Computed values

| Crystal | Space group | Case | Method | Remark | Result |
|---|---|---|---|---|---|
| amorphous Ga-Zn oxide (Ga:Zn = 2:1) | - | Ga atom (bonded to 5 O; to 4 O without the defect; 3.55 Å from the defect) at an O vacancy holding two H (charge 0; as two H on metals; the missing O was bonded to 2 Ga and 1 Zn; nearest metals Ga at 2.0 Å, Zn at 2.0 Å, Ga at 2.3 Å, Ga at 3.2 Å and Ga at 3.2 Å) | r2SCAN | not checked against measurements; a learned potential made the glass; with the core hole its sign may differ | initial-state Ga 1s binding-energy shift (relative to its element's mean in the defect-free film) 0.27 eV; initial-state Ga 1s binding-energy shift (relative to the same atom without the defect) 0.67 eV |
| the reaction cyclo[CH(CH2CH3)CH2CH2CH2CH2]* → cyclo[C(CH2CH3)CH2CH2CH2CH2]* + H* on Ir(100) | - | - | RPBE//rev-vdW-DF2 | - | energy of the transition state relative to the gas-phase reactant 1.40 eV |
| alpha-Al2O3 | - | Ga_{Al}-La_{Al} pair, charge -1, spin 1/2, about C1 symmetry, nucleus: O with 2 Al at 1.79 to 1.90 Å, 1 Ga at 2.12 Å and 1 La at 2.13 Å, 2.12 Å from the atom with the most spin | PBEsol on HSE06 geometries | this charge is never the stable one | isotropic ¹⁷O hyperfine coupling a -38.4 MHz; axial ¹⁷O hyperfine coupling b (A∥ = a + 2b) -6.33 MHz; quadrupole coupling eQVzz/h of ¹⁷O 3.70 MHz; net spin on the atom (in its Voronoi cell) 0.046 electrons |
| cleavage of AlH3I* into AlH3* and I* on Al/Cu-terminated η2-CuAl(001) (setting with b shortest and a longest) | - | - | optB88-vdW//rev-vdW-DF2 | this method puts whole depositions too far uphill | reaction energy (each species adsorbed separately) -0.03 eV |
| cubic Y2O3 | Ia-3 | Zr on Y's site next to interstitial H, charge -1, C1 symmetry, local vibrational mode: the 3rd highest of 3 | r2SCAN | - | isotope shift of the harmonic wavenumber (D in place of the defect's H) -252.8 cm-1; harmonic H/D wavenumber ratio (D in place of the defect's H) 1.361 |
| amorphous In-Zn oxide (In:Zn = 1:2) | - | O atom (bonded to 2 In and 2 Zn; 2.76 Å from the defect) at interstitial H (charge +1; as a hydroxyl; nearest metals Zn at 2.2 Å, In at 2.5 Å, In at 2.7 Å, Zn at 2.8 Å and Zn at 2.9 Å) | r2SCAN | not checked against measurements; a learned potential made the glass; without the cell's charged background, about 0.2 eV higher per unit of positive charge; with the core hole its sign may differ | initial-state O 1s binding-energy shift (relative to its element's mean in the defect-free film) 0.21 eV; initial-state O 1s binding-energy shift (relative to the same atom without the defect) -0.06 eV |
| Mo(CH2CHCHCH2)2 + H2O → MoH(CH2CHCHCH2)2(OH) (gas phase, oxidative addition) | - | - | PW6B95-D3(BJ)//ωB97X-D3(BJ) | the same calculation in ωB97M-V missed its lab check on transition metals' reaction enthalpies | reaction enthalpy at 298 K -107.8 kJ/mol |
| •As≡Ga3 dangling bond with an added Cl, near the interface of HfO2 on GaAs(110) | - | 1.1 Å into the GaAs from interface 2, lower (110) face of GaAs against HfO2 | TASK | one site in one model; shallow levels aren't counted; a lower structure may be missing; the passivant doesn't stay bonded at the defect; the defect moves or rebonds away from this site; its depth differs with its charge | stable charge with the Fermi level at the VBM of GaAs -1 e; stable charge with the Fermi level at the CBM of GaAs -2 e |
| MgZnO2 | Pmc21 | Rh on Zn's site, an ordered alloy, in the growth that favours it most, with chemical potentials relative to the elements of 0 eV for Rh and -1.69 eV for Zn | r2SCAN with HSE06 band edges | the host itself is unstable; the chemical potentials are unsure; an unsure finite-size correction; not checked against measurements | formation energy with Fermi level at valence band top (charge +3) -1.22 eV; formation energy with Fermi level at valence band top (charge +2) -1.07 eV |
| hexagonal La2O3 | P-3m1 | interstitial O next to interstitial O, charge -1, spin 1/2, about C1 symmetry, nucleus: O with 1 O at 1.44 Å and 4 La at 2.47 to 3.11 Å, part of the defect, 5.64 Å from the atom with the most spin | DD-PBE0 on HSE06 geometries | this charge is never the stable one | isotropic ¹⁷O hyperfine coupling a 0.10 MHz; axial ¹⁷O hyperfine coupling b (A∥ = a + 2b) -0.12 MHz; quadrupole coupling eQVzz/h of ¹⁷O -17.8 MHz; net spin on the atom (in its Voronoi cell) 0.000 electrons |
| Si0.5Ge0.5(100) with OH on each dimer's Si and H on its Ge, alternating sides along the row | - | recoil ejection of GeH from the surface, single-trajectory MD, 8.597 eV recoil of the whole GeH group along the outward surface normal, 3 Ge-Si bonds to the surface, Ge 2.14 Å below the highest atom, 1.22 nm² cell, 0 K, departing fragment including ligands taken along by the kicked atoms and excluding any that broke off | r2SCAN molecular dynamics | - | rise of the departing fragment (at 149.59 fs) 3.51 Å; rise of the departing fragment (at 193.55 fs) 4.00 Å |
| amorphous In-Zn oxide (In:Zn = 5:1) | - | O atom (bonded to 2 In and 2 Zn; 2.60 Å from the defect) at interstitial H (charge -1; as H on metal; nearest metals Zn at 1.7 Å, In at 2.0 Å, Zn at 2.5 Å, Zn at 3.2 Å and In at 3.3 Å) | r2SCAN | not checked against measurements; a learned potential made the glass; usually not the lowest form at this charge; without the cell's charged background, about 0.2 eV higher per unit of positive charge; with the core hole its sign may differ | initial-state O 1s binding-energy shift (relative to its element's mean in the defect-free film) 0.05 eV; initial-state O 1s binding-energy shift (relative to the same atom without the defect) -0.03 eV |
| NO adsorbate on Rh(100) | - | - | detailed balance with unit sticking on RPBE//rev-vdW-DF2 | the same calculation in rev-vdW-DF2 missed its lab check on binding energies | log10 of the desorption rate constant in s⁻¹ (200 °C) -5.8; log10 of the desorption rate constant in s⁻¹ (300 °C) -2.0; log10 of the desorption rate constant in s⁻¹ (400 °C) 0.7 |
| CHCCHCO* → CHCCH* + CO* on Al/Ru-terminated RuAl(110) | - | - | optB88-vdW//rev-vdW-DF2 | the same calculation in rev-vdW-DF2 missed its lab check | activation barrier from the adsorbed reactant 0.71 eV; energy of the transition state relative to the gas-phase reactant -3.38 eV |
| (001)-stacked superlattice of perovskite-structured SrTiO3 and SrHfO3 | - | 3/1 layers, relaxed at zero stress, Pc, referred to pseudocubic axes, a ≤ b, uniform domain at 0 K, clamped | PBEsol | the same calculation in r2SCAN+rVV10 missed its lab check; functionals disagree on how polar it is; the cell is polar, so this may be a frozen ferroelectric's response; its symmetry isn't settled; omits the quantum motion that keeps real SrTiO3 non-polar | mean static permittivity 93.6; static permittivity normal to the layers 86.3; static permittivity along a 97.3; static permittivity along b 97.3; static permittivity along c 86.3 |
| Ru | P63/mmc, No. 194 | randomly distributed substitutional Pd on Ru sites, N_defects/N_sites = 12.0/100, static ions, directional average | r2SCAN + Kubo-Greenwood on PBEsol geometries | - | residual resistivity 23.0 μΩ cm; residual resistivity per defect concentration 1.9 μΩ cm per % of sites |
| amorphous In-Ga-Zn-O (In:Ga:Zn = 5:1:6) | - | Zn atom (bonded to 4 O; 3.72 Å from the defect) at an O vacancy (charge 0; the missing O was bonded to 2 In and 2 Zn; nearest metals In at 1.6 Å, In at 1.9 Å, Zn at 2.3 Å, Zn at 2.7 Å and Zn at 2.9 Å) | LAK on r2SCAN geometries | such values missed their lab check; a learned potential made the glass | quadrupole coupling C_Q of ⁶⁷Zn -19.1 MHz |
| substitutional Al on Co sites at the CoSi(001)/TiN(111) interface (B20 CoSi, N-terminated TiN) | - | interfacial solute density of one atom per 1.15 nm², 6:15 surface cells in coincidence at 0°, TiN side strained by 1.5% and -2.4% | r2SCAN | this method missed its lab check; an idealized interface, with no sites tried inside the TiN; r2SCAN probably overstates its magnetism; may not be fully relaxed; the host has moments that may be an artifact; the interface was relaxed in a higher electronic state | Rice-Wang change in the work of separation per solute atom (negative if embrittling) (solute on the TiN fracture surface) -0.85 eV; change in the work of separation per area (solute on the TiN fracture surface) -0.12 J/m² |
| alpha-Ga2O3 | R-3c | As on Ga's site, charge +2 | PBEsol (partly with r2SCAN force constants) + T-matrix | not checked against measurements; the defect's scattering is probably a little low; a charged defect's resonance can depend on the cell's size | lowest resonant phonon-scattering frequency (sharp or broad, from the scattering phase shifts) 3.9 THz |
| HfZrO4 | P21, No. 4 | Fe_{i} center, ordered compound, μi set to the pure elements | r2SCAN with HSE06 band edges | a lower state may be missing; not checked against measurements | formation energy with Fermi level in mid gap 3.05 eV; most stable charge with Fermi level in mid gap 2 e |
| wurtzite AlN | P63mc | Ga on Al's site next to Ti on Al's site, charge 0, spin 1/2, about C1 symmetry, nucleus: Al with 4 N at 1.86 to 1.90 Å, 3.17 Å from the atom with the most spin | r2SCAN on HSE06 geometries | - | quadrupole coupling eQVzz/h of ²⁷Al 1.88 MHz; net spin on the atom (in its Voronoi cell) 0.005 electrons |
| reaction Ti(N(CH3)2)2Cl2* → Ti(CH3NCH2)(N(CH3)2)Cl2* + H* on Al-terminated Al3Ti(110) precovered with 7.1 CH3 per nm² | - | A = 1.4 nm² | optB88-vdW//rev-vdW-DF2 | the same calculation in rev-vdW-DF2 missed its lab check on clean surfaces' barriers; the layer has a lower arrangement that the search missed; the program warned about an electronic state; the search may have missed a lower arrangement of the layer; the layer is metastable | energy of the transition state relative to the gas-phase reactant 1.22 eV |
| Al8SbAs7 | F-43m | Na on Al's site, an ordered alloy, on the 16e site with 4 As neighbours at a mean 2.48 Å | r2SCAN with HSE06 band edges + a polaron self-interaction correction | may be too deep | transition level above valence band (-1/-2) 0.84 eV; transition level below conduction band (-1/-2) 0.82 eV |
| α-cristobalite SiO2(101) with 4.9 Q³ silanols/nm² | - | N atom (in C2H6GaN; bonded to 2 C and Ga; accepting an H bond from O) of the adsorbed product of the step O-Ga(NMe2)2* + H → O-Ga(NMe2)* + HNMe2 (earlier: Ga(NMe2)3 monomer binds at O-H and loses NMe2 as HNMe2), coverage = 0.61/nm2 | PBEsol ΔSCF on r2SCAN+rVV10 geometries | its lab check passed, but had no case like this; the product may have lower forms | core-level N 1s binding energy (from the vacuum level of the adsorbate-free surface, calibrated to one measured line) 404.22 eV |